| crystal | space group | system | functional | remark | result |
|---|---|---|---|---|---|
| MgO | Fm-3m | vacancy of O next to a vacancy of O, charge +1, spin 1/2, about D2h symmetry, nucleus: O with 6 Mg at 2.09 to 2.12 Å, 3.7 Å from the atom with the most spin, mean of 4 alike | r2SCAN on HSE06 geometries | in a test radical the isotropic part was over 25% off the all-electron value | isotropic ¹⁷O hyperfine coupling a 9.25 MHz; axial ¹⁷O hyperfine coupling b (A∥ = a + 2b) -1.90 MHz |
| a-InGaZnO (In:Ga:Zn = 1:2:1) | - | O vacancy holding two H (charge +2) | r2SCAN | not checked against measurements; a learned potential made the glass; without the cell's charged background, about 0.2 eV higher per unit of positive charge; with the core hole its sign may differ; some sites include a lasting rearrangement of the glass | initial-state O 1s binding-energy shift (averaged over the O other than a hydroxyl's within 4 Å of the defect, relative to the same atoms without it, mean over 4 sites) 0.17 eV; initial-state O 1s binding-energy shift (averaged over the O other than a hydroxyl's within 4 Å of the defect, relative to the same atoms without it, lowest of 4 sites) 0.07 eV; initial-state O 1s binding-energy shift (averaged over the O other than a hydroxyl's within 4 Å of the defect, relative to the same atoms without it, highest of 4 sites) 0.36 eV |
| TiSi2 | Fddd | free-standing 1.07 nm thick (001) film, with a the shortest axis and c the longest, 5 atomic layers, with 5.1 H atoms/nm² adsorbed in an ordered layer on the top face | RPBE on rescaled r2SCAN geometries | this method missed its lab check on elements' work functions | work function (mean of the top and bottom faces) 3.72 eV |
| gaseous RuOBr4⁺ | - | doublet, rearranged, cation of: tetrabromooxoruthenium | ωB97X-D3(BJ) | - | Ru-O distance 1.605 Å; shortest Ru-Br distance 2.293 Å |